Computed values

Within DFT-r2SCAN, hafnium diboride (space group P6/mmm) (AlB2-type crystal, [1-100] shear loading on (0001), cell otherwise free to relax) (remark: past the first instability in r2SCAN) is found to have a Hf-B bond length (most elongated bond of this type) under a shear strain of 24.5% of 2.909 Å, a Hf-B bond length (most elongated bond of this type) under a shear strain of 28% of 2.964 Å and a Hf-B bond length (most elongated bond of this type) under a shear strain of 31.5% of 3.017 Å.